Simulation summary

orthorhombic Ti$_{3}$VSi$_{4}$ in Pmmm, orthorhombic, neutral silicon-on-vanadium antisite defect, relative to the pure elements, supercell of 32 atoms
functional: r²SCAN
defect formation enthalpy ΔH$_{f}$: 1.2 eV

ZrSi5N8 in I-4, neutral N vacancy (next to 3 Si), 28-atom cell, from the pure elements
functional: r²SCAN
defect formation enthalpy ΔH$_{f}$: 5.2 eV

Bi$_{2}$OSe$_{2}$, neutral vacant bismuth site (4-fold site) in a sheet, relative to the pure elements, supercell of 20 atoms
functional: r²SCAN
remark: doubtful: it includes the strain energy of another functional's geometry
defect formation enthalpy ΔH$_{f}$: 3.7 eV

SiGe in Pmma, neutral Si vacancy, 32-atom cell, Si-rich
functional: MACE-MPA-0 (machine-learned potential)
defect formation enthalpy ΔH$_{f}$: 2.2 eV

rhombohedral Al$_{2}$Ga$_{2}$ZnPt in R3m, rhombohedral, neutral platinum-on-zinc antisite defect, relative to the pure elements, supercell of 24 atoms
functional: PBEsol
defect formation enthalpy ΔH$_{f}$: -2.4 eV

trigonal Al$_{2}$Ni in P-3m1, trigonal, neutral vacant nickel site, 27-atom supercell, Ni-rich conditions
functional: r2SCAN+rVV10
remark: doubtful: it includes the strain energy of another functional's geometry
defect formation enthalpy ΔH$_{f}$: 1.7 eV

Al$_{2}$SeS, neutral vacant aluminum site (next to 1 Al and 3 S) in a sheet, relative to the pure elements, supercell of 36 atoms
functional: PET-OMat-S (machine-learned potential)
defect formation enthalpy ΔH$_{f}$: 2.1 eV

tetragonal Hf$_{2}$MgN$_{3}$I in P4/mmm, tetragonal, neutral nitrogen self-interstitial, relative to the pure elements, supercell of 28 atoms
functional: r²SCAN
defect formation enthalpy ΔH$_{f}$: 1.9 eV

thortveitite-type scandium pyrosilicate, neutral vacant oxygen site (site 3 of 3), relative to the pure elements, supercell of 33 atoms
functional: PBEsol
defect formation enthalpy ΔH$_{f}$: 6.0 eV

LaPd2Ga3 in P6/mmm, neutral Ga-on-Pd antisite, 36-atom cell, from the pure elements
functional: r²SCAN
defect formation enthalpy ΔH$_{f}$: 1.1 eV

ScGaN2 in P3m1, neutral Ga vacancy, 36-atom cell, from the pure elements
functional: PBEsol
remark: doubtful
defect formation enthalpy ΔH$_{f}$: 7.6 eV

tetragonal ScGe$_{2}$NbO$_{8}$ in I-4, tetragonal, neutral vacant germanium site (site 1 of 2), relative to the pure elements, supercell of 24 atoms
functional: MACE-MPA-0 (machine-learned potential)
defect formation enthalpy ΔH$_{f}$: 10.2 eV